monoclinic GaSc$_3$N$_4$ (P2$_1$/m) by r2SCAN meta-GGA → hole effective mass m$_h$* harmonically averaged over directions 0.552 mₑ
orthorhombic NbScO$_4$ (Cmmm), (010) in-plane biaxial strain of +1.2% by GGA-PBE → hole effective mass m$_h$* harmonically averaged over directions 2.159 mₑ, energy relative to the unstrained structure 5.548 meV per atom, average in-plane stress (tensile positive) 6.208 GPa
open-framework Si (Si24), uniaxial strain ∥ [010]: -2.4% by vdW-DF-C09 → hole effective mass m$_h$* harmonically averaged over directions 0.294 mₑ; vs measured: unstrained Si (Fd-3m): hole mass = 0.49 m_e (300 K)
LaLuAl2O6 (R32) by WC (remark: doubtful) → hole effective mass m$_h$* harmonically averaged over directions 0.934 mₑ